DFT results

AgMg$_{3}$Y$_{4}$ (P4/mmm)
functional: r²SCAN
formation enthalpy: -0.18 eV/atom

InN$_{8}$Sc$_{7}$ (R$\bar{3}$m)
functional: HSE
remark: doubtful: it includes the strain energy of another functional's geometry
formation enthalpy: -1.82 eV/atom

Ga5Al2P3Sb4 (R3m)
functional: MACE-MPA-0 (machine-learned potential)
formation enthalpy: -0.24 eV/atom

BCNi$_{2}$ (Cc)
functional: GGA-PBEsol
formation enthalpy: 0.14 eV/atom

BaO$_{6}$PbSn$_{2}$ (R32)
functional: r²SCAN
formation enthalpy: -2.05 eV/atom

IrScSi$_{2}$Ti (C2/m)
functional: MS-B86bl
remark: doubtful: it includes the strain energy of another functional's geometry
formation enthalpy: -0.88 eV/atom

Fe2Co5 (Immm)
functional: GGA-PBEsol
formation enthalpy: 0.04 eV/atom

CaPb$_{6}$Sc (P4/mmm)
functional: GGA-PBEsol
formation enthalpy: -0.28 eV/atom

Nb2SSeTe2 (P3m1), P3m1 order with 20% unlike pairs
functional: HSE
remark: doubtful: it includes the strain energy of another functional's geometry
formation enthalpy: -0.79 eV/atom

BaLi2HfSe4 (I-42m)
functional: HSE
formation enthalpy: -1.63 eV/atom

Pt2In (P63/mmc)
functional: GGA-PBEsol
formation enthalpy: -0.34 eV/atom

CdPbSe$_{3}$Zn (P3m1)
functional: PET-OMat-S (machine-learned potential)
formation enthalpy: -0.52 eV/atom